First-principles data

Formula, Symmetry, System, Theory, Remark, Result, measured
tetragonal HfTiPdCu, P4mm, "(1 1 0)-oriented surface, thickness t = 9.1 Å", r²SCAN, -, electron work function 4.29 eV, -
monoclinic GdH2O2Cl, P21/m, -, r²SCAN, -, maximum atom-resolved spin moment 6.761 Bohr magnetons, -
Fr2WBr6, -, "(111) film, about 12 Å thick (on the ordered crystal's own axes), with I for the outermost Br", HSEsol, -, calculated bandgap 0.00 eV, -
tetragonal Y2CoAl, P4/mmm, "(1 1 0)-oriented surface, thickness t = 9.6 Å", HSE06, -, density of states within about 0.2 eV of the Fermi energy 0.455 states/eV per atom; electron spin polarization in an energy window around E_F -19.65 %; maximum atom-resolved spin moment 1.853 Bohr magnetons, -
hexagonal MgNi2Cu3, P6/mmm, "Zn_Mg, 1/6 substitution", MS-PBEl, -, substitutional energy 0.71 eV, -
monoclinic Ga3Al2P2As3, Cm, "neutral Al_As (next to 3 Al and 1 Ga), 30-atom supercell", HSEsol, "doubtful: the moment doesn't fit the electron count, so bands are partly filled on this k-mesh", calculated largest spacing between adjacent energy levels near the Fermi level 0.638 eV; calculated gap between the highest occupied and lowest unoccupied levels 0.000 eV; total magnetization of the cell 1.5 Bohr magnetons; maximum atom-resolved spin moment 0.220 Bohr magnetons, -
hexagonal Na3Ba3PBi2, P-62m, "(10-10)-oriented surface, thickness t = 21.7 Å", r²SCAN-L, -, calculated bandgap 0.48 eV, -
BaCaZn2Sn2, P-3m1, "(11-20) surface, 4.7 Å film", PBEsol, -, surface formation energy 0.75 J m⁻², -
LaBiAl2O6, R32, "Pb substituting for Bi, 1 in 4", r²SCAN+rVV10, -, total magnetization of the cell 1 Bohr magnetons; maximum atom-resolved spin moment 0.170 Bohr magnetons, -
rhombohedral Ba4N2HBr, R-3m, "neutral Va_Ba (3-fold site), pure-element reservoirs, 32-atom supercell", r²SCAN, -, E_f 3.92 eV, -
monoclinic KHfO3, C2/c, "(1 1 0)-oriented surface, thickness t = 7.7 Å", HSE12s, -, ionization energy 5.59 eV, -
ilmenite-type NiTiO3, -, -, BEEF-vdW, -, formation enthalpy -2.14 eV per atom, formation enthalpy = -1202.4 kJ/mol (298 K)
Sc4Pt3Ga, R-3m, "Si substituting for Ga, 1 in 4", PET-OMat-S (machine-learned potential), -, substitutional energy 0.07 eV, -
rhombohedral Ti2FeCoSb2, R3m, "(11-20)-oriented surface, thickness t = 4.1 Å", PBEsol, -, electron work function 4.12 eV, -
hexagonal Hf2AlB6, P6/mmm, -, optB88-vdW, -, density of states within about 0.2 eV of the Fermi energy 0.141 states/eV per atom, -
monoclinic TiS3, P21/m, "La_Ti, 1/8 substitution", r²SCAN+D3(BJ), -, substitutional energy -0.19 eV, -